Formula; Symmetry; Case; Method; Strain energy Es [meV per atom]; Uniaxial normal stress (compression negative) [GPa]
Co7Ni2Cu; P3m1, No. 156; uniaxial [0001] strain of -1.2%; EAM (force field); 1.363; -3.245
3R graphite (carbon); -; uniaxial [1-100] strain of +1.2%; r²SCAN+rVV10; 4.028; 12.51